* ScTiGa2 (P4/mmm): r2SCAN meta-GGA average Bader volume per Sc atom 12.1 Å³, average Bader volume per Ti atom 12.3 Å³, average Bader volume per Ga atom 21.6 Å³
* Hf₃Zr₃RhBi₂ (P6̄2m, hexagonal): r2SCAN meta-GGA average Bader volume per Hf atom 18.3 Å³, average Bader volume per Zr atom 18.4 Å³, average Bader volume per Rh atom 26.3 Å³, average Bader volume per Bi atom 31.6 Å³
* Ba2PtSi3 (Fmmm): r2SCAN meta-GGA average Bader volume per Ba atom 27.0 Å³, average Bader volume per Pt atom 30.0 Å³, average Bader volume per Si atom 23.1 Å³
* AgNbBr₆ (R3̄, rhombohedral): r2SCAN+rVV10 average Bader volume per Ag atom 19.4 Å³, average Bader volume per Nb atom 12.3 Å³, average Bader volume per Br atom 32.1 Å³
* Li₂RuBr₆ (P3̄1m, trigonal): r2SCAN+rVV10 average Bader volume per Li atom 3.6 Å³, average Bader volume per Ru atom 14.0 Å³, average Bader volume per Br atom 33.8 Å³
* Sr₂CaMg₉ (R3̄m, rhombohedral): r2SCAN meta-GGA average Bader volume per Sr atom 24.1 Å³, average Bader volume per Ca atom 19.1 Å³, average Bader volume per Mg atom 31.1 Å³
* Na₆(AsF₆)F₆ (P1̄, triclinic): r2SCAN meta-GGA average Bader volume per Na atom 8.5 Å³, average Bader volume per As atom 5.0 Å³, average Bader volume per F atom 16.2 Å³
* Ga₂TeS₂ (I4₁md, tetragonal): r2SCAN+rVV10 average Bader volume per Ga atom 13.8 Å³, average Bader volume per Te atom 43.9 Å³, average Bader volume per S atom 27.6 Å³
* Y2(CO3)2(C2O4)·2H2O (Cmcm): r2SCAN+rVV10 average Bader volume per Y atom 11.8 Å³, average Bader volume per H atom 1.9 Å³, average Bader volume per C atom 4.3 Å³, average Bader volume per O atom 15.5 Å³
* Ca₃Pt₄Si₄ (Immm, orthorhombic): r2SCAN meta-GGA average Bader volume per Ca atom 13.3 Å³, average Bader volume per Pt atom 28.8 Å³, average Bader volume per Si atom 14.6 Å³
* C3S2Cl4 (P21/c): r2SCAN+rVV10 average Bader volume per C atom 9.2 Å³, average Bader volume per S atom 22.6 Å³, average Bader volume per Cl atom 29.2 Å³
* Ca₃Cd(CO₃)₄ (R32, rhombohedral): r2SCAN meta-GGA average Bader volume per Ca atom 12.1 Å³, average Bader volume per Cd atom 16.3 Å³, average Bader volume per C atom 3.2 Å³, average Bader volume per O atom 15.2 Å³
* Ca6Cu3N5 (P42mc): r2SCAN meta-GGA average Bader volume per Ca atom 13.7 Å³, average Bader volume per Cu atom 18.4 Å³, average Bader volume per N atom 18.8 Å³
* La₂Pd₉Ag (P4/mmm, tetragonal): r2SCAN meta-GGA average Bader volume per La atom 17.9 Å³, average Bader volume per Pd atom 17.7 Å³, average Bader volume per Ag atom 15.6 Å³
* RbUO₂(AsO₄) (C2/c, monoclinic): r2SCAN meta-GGA average Bader volume per Rb atom 25.4 Å³, average Bader volume per U atom 15.0 Å³, average Bader volume per As atom 8.0 Å³, average Bader volume per O atom 18.0 Å³
* Hf₆CuSn₂ (P6̄2m, hexagonal): r2SCAN meta-GGA average Bader volume per Hf atom 18.3 Å³, average Bader volume per Cu atom 20.7 Å³, average Bader volume per Sn atom 28.9 Å³
* PuOsB₄ (Cmmm, orthorhombic): r2SCAN meta-GGA average Bader volume per Pu atom 16.2 Å³, average Bader volume per Os atom 14.7 Å³, average Bader volume per B atom 7.7 Å³
* La₂Ta₂O₅Se₂ (I4/mmm, tetragonal): r2SCAN meta-GGA average Bader volume per La atom 18.9 Å³, average Bader volume per Ta atom 11.0 Å³, average Bader volume per O atom 14.8 Å³, average Bader volume per Se atom 28.8 Å³
* Y2CuAl2 (C2/m): r2SCAN meta-GGA average Bader volume per Y atom 17.6 Å³, average Bader volume per Cu atom 25.2 Å³, average Bader volume per Al atom 24.0 Å³
* K₇O₂I₂Cl (I4/mmm, tetragonal): r2SCAN+rVV10 average Bader volume per K atom 22.3 Å³, average Bader volume per O atom 20.5 Å³, average Bader volume per I atom 61.1 Å³, average Bader volume per Cl atom 43.6 Å³
* K3Mg2CdCl9 (P-3m1): r2SCAN+rVV10 average Bader volume per K atom 22.9 Å³, average Bader volume per Mg atom 5.3 Å³, average Bader volume per Cd atom 14.8 Å³, average Bader volume per Cl atom 31.5 Å³
* TlV₃S₅ (C2/m, monoclinic): r2SCAN meta-GGA average Bader volume per Tl atom 28.4 Å³, average Bader volume per V atom 9.6 Å³, average Bader volume per S atom 23.1 Å³
* C₁₅H₁₉NO₃S (P1̄, triclinic): r2SCAN+rVV10 average Bader volume per C atom 8.7 Å³, average Bader volume per H atom 6.1 Å³, average Bader volume per O atom 14.9 Å³, average Bader volume per N atom 12.7 Å³, average Bader volume per S atom 26.1 Å³
* Tl₃AcOs₂O₉ (P3̄m1, trigonal): r2SCAN meta-GGA average Bader volume per Tl atom 23.7 Å³, average Bader volume per Ac atom 20.8 Å³, average Bader volume per Os atom 10.1 Å³, average Bader volume per O atom 12.4 Å³
* TlCr2HfO8 (P2/c): r2SCAN+U average Bader volume per Tl atom 30.1 Å³, average Bader volume per Cr atom 7.6 Å³, average Bader volume per Hf atom 10.1 Å³, average Bader volume per O atom 17.4 Å³
* ordered Cs₀.₅K₀.₅CdAs (P4mm, tetragonal): r2SCAN+rVV10 average Bader volume per Cs atom 39.6 Å³, average Bader volume per K atom 23.5 Å³, average Bader volume per Cd atom 21.0 Å³, average Bader volume per As atom 36.0 Å³
* AgPdO₂ (I4₁22, tetragonal): r2SCAN meta-GGA average Bader volume per Ag atom 16.2 Å³, average Bader volume per Pd atom 16.2 Å³, average Bader volume per O atom 10.7 Å³
* C₁₂H₁₄Cl₄N₂O₂U (P1̄, triclinic): r2SCAN+rVV10 average Bader volume per N atom 12.9 Å³, average Bader volume per H atom 5.6 Å³, average Bader volume per U atom 16.1 Å³, average Bader volume per C atom 10.1 Å³, average Bader volume per O atom 16.9 Å³, average Bader volume per Cl atom 34.0 Å³
* Mg₃Pd₆Al (P2₁/m, monoclinic): r2SCAN meta-GGA average Bader volume per Mg atom 5.4 Å³, average Bader volume per Pd atom 21.5 Å³, average Bader volume per Al atom 6.6 Å³
* CsNiVBr₆ (C2, monoclinic): r2SCAN+U+rVV10 average Bader volume per Cs atom 39.3 Å³, average Bader volume per Ni atom 11.1 Å³, average Bader volume per V atom 10.3 Å³, average Bader volume per Br atom 35.5 Å³
* SrCd(SO4)2 (P-3): r2SCAN meta-GGA average Bader volume per Sr atom 17.1 Å³, average Bader volume per Cd atom 14.9 Å³, average Bader volume per S atom 3.5 Å³, average Bader volume per O atom 15.6 Å³
* LiAgHfTe₃ (P2₁/m, monoclinic): r2SCAN+rVV10 average Bader volume per Li atom 4.6 Å³, average Bader volume per Ag atom 20.5 Å³, average Bader volume per Hf atom 15.0 Å³, average Bader volume per Te atom 40.1 Å³